{"compound": "Ir₂Sn₃", "space_group": "C2/c", "method": "PET-OMAD-S (machine-learned potential)", "formation enthalpy [eV atom⁻¹]": -0.3}
{"compound": "Mg₂Pd₃Y", "space_group": "P4/mmm", "method": "vdW-DF3-opt2", "D(E) averaged from about 0.4 eV below to about 0.4 eV above E_F [states/eV per atom]": 0.429}
{"compound": "AlMg₂Zn₂ (100)", "space_group": "P4/mbm", "system": "film thickness 13.2 Å", "method": "LDA", "remark": "doubtful: it includes the strain energy of another functional's geometry", "surface formation energy [J m-2]": 1.1}
{"compound": "Ga₄Mn₅Zn (101)", "space_group": "P4/mmm", "system": "film thickness 7.9 Å", "method": "r2SCAN", "magnetization M [Bohr magnetons per atom]": 1.8}
{"compound": "L21 AlCu₂Ti", "system": "Re atom occupying a Cu lattice site (Re_Cu), Re doping level: 25%", "method": "LDA", "D(E) averaged from about 0.4 eV below to about 0.4 eV above E_F [states/eV per atom]": 0.555}
{"compound": "PdSrTe (110)", "space_group": "I4₁md", "system": "film thickness 14.1 Å", "method": "r2SCAN+rVV10", "electron affinity [eV]": 3.2}
{"compound": "ordered Cs₀.₆Rb₀.₄I", "system": "(100)-oriented film, ~8 Å slab cut parallel to the {211} planes of the cubic parent structure", "method": "HSE06", "calculated direct gap E_g,dir [eV]": 3.586}
{"compound": "CuNb₅", "space_group": "P4/mmm", "method": "HSE06", "remark": "doubtful: it includes the strain energy of another functional's geometry", "formation enthalpy [eV atom⁻¹]": 0.1}
{"compound": "Ra2CaPtO6", "space_group": "Fm-3m", "system": "neutral Ca vacancy, 40-atom cell", "method": "r2SCAN-L", "D(E) averaged from about 0.4 eV below to about 0.4 eV above E_F [states/eV per atom]": 0.714}
{"compound": "TiSiO4", "space_group": "P21/c", "system": "(001) surface, 9.5 Å film", "method": "optPBE-vdW", "ionization energy [eV]": 6.6}
{"compound": "Ba3Au4Cu2", "space_group": "C2/m", "system": "(010) surface, 4.6 Å film", "method": "optB88-vdW", "remark": "doubtful: it includes the strain energy of another functional's geometry", "surface formation energy [J m-2]": 1.1}
{"compound": "YIrSn", "space_group": "Pnma", "system": "Pt substituting for Ir, 1 in 8", "method": "HSE06", "ΔE_sub [eV]": -0.8}
{"compound": "Al₂As₄GaIn₇P₆", "space_group": "C2", "method": "HSE06", "calculated band gap E_g [eV]": 1.5}
{"compound": "H₄CdCN₂OCl₂", "space_group": "P1̄", "system": "Br atom occupying a Cl lattice site (Br_Cl) (2-fold site), 1/8 substitution", "method": "PBEsol+D3", "ΔE_sub [eV]": 0.3}
{"compound": "GaAl2B2N5", "space_group": "Imm2", "system": "(010) surface, 21.4 Å film", "method": "r2SCAN+SOC", "calculated band gap E_g [eV]": 2.5}
{"compound": "Al₃CoCuRh", "space_group": "Amm2", "method": "PET-OMat-S (machine-learned potential)", "formation enthalpy [eV atom⁻¹]": -0.6}
{"compound": "Ti3B4", "space_group": "C2/m", "system": "Cl substituting for B (9-fold site), 1 in 20", "method": "LDA", "remark": "doubtful: it includes the strain energy of another functional's geometry", "ΔE_sub [eV]": 2.6}
{"compound": "CMo₂ (001)", "space_group": "Pnnm", "system": "film thickness 10.5 Å", "method": "PBEsol", "D(E) averaged from about 0.2 eV below to about 0.2 eV above E_F [states/eV per atom]": 0.754}
{"compound": "Ag₆GeSiTe₈", "space_group": "Pm", "method": "r2SCAN", "Si–neighbour distance averaged over the 4 closest atoms [Å]": 2.539, "Ge–neighbour distance averaged over the 4 closest atoms [Å]": 2.615}
{"compound": "Cl₁₂KNaTc₂", "space_group": "R3̄m", "method": "PBEsol", "D(E) averaged from about 0.4 eV below to about 0.4 eV above E_F [states/eV per atom]": 0.818}
{"compound": "CaO", "system": "In atom occupying a Ca lattice site (In_Ca), 1/27 substitution", "method": "HSE06", "ΔE_sub [eV]": 4.9}
{"compound": "AuHf₄S₈", "space_group": "F4̄3m", "method": "r2SCAN", "D(E) averaged from about 0.4 eV below to about 0.4 eV above E_F [states/eV per atom]": 0.280}
{"compound": "HfIr₄Zn₂Zr", "space_group": "P4/mmm", "method": "r2SCAN", "remark": "doubtful", "D(E) averaged from about 0.4 eV below to about 0.4 eV above E_F [states/eV per atom]": 0.166}
{"compound": "Nb2Se", "space_group": "C2/m", "system": "(100) surface, 13.9 Å film", "method": "HSE06", "electron work function [eV]": 3.9}
{"compound": "ordered NbAs₀.₂₅P₀.₇₅", "space_group": "Pmm2", "system": "Mo atom occupying a Nb lattice site (Mo_Nb) (site 1 of 6), 1/16 substitution", "method": "PBEsol", "ΔE_sub [eV]": 0.7}
{"compound": "Pb7Se5Te2", "space_group": "C2/m", "system": "neutral Se vacancy (site 3 of 3), 42-atom cell, from the pure elements", "method": "LDA", "remark": "doubtful: it includes the strain energy of another functional's geometry", "ΔE_f [eV]": 2.5}
{"compound": "NSc₂", "space_group": "P6₃mc", "method": "PBEsol", "min. optical phonon freq. at Γ (imag. as negative) [cm^-1]": 55.12}
{"compound": "CdSSn₅Te₅", "space_group": "Cm", "method": "PBEsol", "remark": "doubtful: the cell and its end members may not have kept one structure", "mixing enthalpy with respect to C2/m CdSn₅Te₆ and C2/m CdSn₅S₆ [meV per atom]": 16.71}
{"compound": "La2YPt4Ga3", "space_group": "C222", "system": "neutral Ga-on-Pt antisite (site 3 of 3), 30-atom cell", "method": "PBEsol", "average outward displacement of the defect's nearest neighbors [Å]": 0.011, "largest displacement of a host atom [Å]": 0.128}
{"compound": "Al₂Co₅Ni", "space_group": "Amm2", "method": "PBEsol", "D(E) averaged from about 0.4 eV below to about 0.4 eV above E_F [states/eV per atom]": 1.225, "spin polarisation in the vicinity of the Fermi level [%]": -60.35, "highest spin magnetic moment among all atomic sites [μ_B]": 1.281}
{"compound": "C₆NbTa₃Ti₂", "space_group": "P3m1", "system": "Sc atom occupying a Ti lattice site (Sc_Ti) (site 1 of 2), 1/8 substitution", "method": "AM05", "D(E) averaged from about 0.4 eV below to about 0.4 eV above E_F [states/eV per atom]": 0.309}
{"compound": "GeHfO₃", "space_group": "R3m", "method": "rev-vdW-DF2", "CBM effective mass [m_0]": 0.68}